[hybrid DFT (HSE06)] K4 O4 Te1 W1 (Cm, no. 8): computed minimum direct energy gap = 3.01 eV
[hybrid DFT (HSE06)] Cl3 Li4 Nb1 Se2 (R-3m, no. 166): computed minimum direct energy gap = 1.59 eV
[hybrid DFT (HSE06)] Cs2BiInBr6 (I4/m): computed minimum direct energy gap = 1.41 eV
[DFT (r2SCAN)] Co9 Cu2 O11 (P-1, no. 2): computed minimum direct energy gap = 0.38 eV
[DFT (r2SCAN)] C6 Fe2 N6 Ru1 (P-31m, no. 162), treated as non-magnetic: computed minimum direct energy gap = 0.74 eV
[hybrid DFT (HSE06)] KAl(CO3)2 (R-3): computed minimum direct energy gap = 7.14 eV
[hybrid DFT (HSE06)] K1 Na1 Sn1 Zn1 (Pmmn, no. 59): computed minimum direct energy gap = 0.34 eV
[hybrid DFT (HSE06)] Li3 O4 Sb1 (P2/c, no. 13): computed minimum direct energy gap = 5.25 eV
[hybrid DFT (HSE06)] NaRa2IO6 (Fm-3m): computed minimum direct energy gap = 4.32 eV, mass density = 7.57 g/cm³
[hybrid DFT (HSE06)] Li2Pt(OH)6 (P-31m): computed minimum direct energy gap = 4.55 eV
[hybrid DFT (HSE06)] Bi1 Br5 Ca4 (Cmmm, no. 65): computed minimum direct energy gap = 2.39 eV
[hybrid DFT (HSE06)] Ba2 O3 Pd1 (Immm, no. 71): computed minimum direct energy gap = 2.13 eV
[r2SCAN+U] Cl1 F2 V1 (Cc, no. 9): computed minimum direct energy gap = 1.38 eV
[DFT (r2SCAN)] NaAuS2 (P-421m): computed minimum direct energy gap = 1.75 eV
[r2SCAN+U+rVV10] Cl6 Nb1 V1 (P-31m, no. 162): computed minimum direct energy gap = 0.41 eV
[hybrid DFT (HSE06)] NaBe2AlSe4 (I-4): computed minimum direct energy gap = 3.32 eV, mass density = 3.76 g/cm³, energy relative to the most stable decomposition products = 128 meV per atom
[DFT (r2SCAN)] defect pyrochlore TlTaO3: computed minimum direct energy gap = 1.45 eV
[hybrid DFT (HSE06)] Na4 Pd1 S1 Se2 (Immm, no. 71): computed minimum direct energy gap = 2.11 eV
[hybrid DFT (HSE06)] Ag1 In1 P2 Se6 (R3, no. 146): computed minimum direct energy gap = 1.70 eV
[hybrid DFT (HSE06)] Cs1 Li1 O3 Pb1 (P2_1/m, no. 11): computed minimum direct energy gap = 2.91 eV
[hybrid DFT (HSE06)] CsRbPtP2 (Cmcm): computed minimum direct energy gap = 1.70 eV
[DFT (r2SCAN)] ScAl3O6 (R3): computed minimum direct energy gap = 5.87 eV
[hybrid DFT (HSE06)] B1 C2 Li1 O6 (C222_1, no. 20): computed minimum direct energy gap = 8.06 eV
[hybrid DFT (HSE06)] Hg1 O3 V1 (P-1, no. 2): computed minimum direct energy gap = 3.08 eV